First-principles data

compound  system  theory  remark  isotropic component of the ¹⁷O hyperfine tensor [MHz]  principal value of A(¹⁷O) with the smallest magnitude [MHz]  intermediate-magnitude ¹⁷O A-tensor principal component [MHz]  largest-magnitude principal value of the ¹⁷O hyperfine tensor [MHz]
Ga2O3 with an amorphous structure  O atom (neighbours Ga at 1.83 Å (which has 3 O), Ga at 1.89 Å (3 O), Ga at 2.01 Å (6 O); 2.16 Å from the defect) at an O vacancy with one H 2.9 Å away (charge 0; as H on metal; the missing O was bonded to 3 Ga; the metals nearest to the vacant site are Ga at 1.4 Å, Ga at 1.8 Å, Ga at 2.6 Å, Ga at 3.4 Å and Ga at 3.5 Å)  HSE06 on r2SCAN geometries  not checked against measurements; a learned potential made the glass; this form is never the stable one in HSE06  -42.2  -28.7  -29.1  -68.8